{"formula": "Al1 As5 Ga3 In1", "sg": "Imm2", "xc": "r2SCAN+D4", "ΔEf [eV/atom]": -0.45}
{"formula": "Mg3 Se1 Te5 Zn3", "sg": "P3m1", "xc": "LDA", "remark": "doubtful: it includes the strain energy of another functional's geometry", "ΔEf [eV/atom]": -0.61}
{"formula": "Mg5 Se3 Te3 Zn1", "sg": "R3", "xc": "OFR2", "ΔEf [eV/atom]": -1.02}
{"formula": "MgZn4S4Se", "sg": "R3m", "xc": "SCAN", "remark": "doubtful: it includes the strain energy of another functional's geometry", "ΔEf [eV/atom]": -1.02}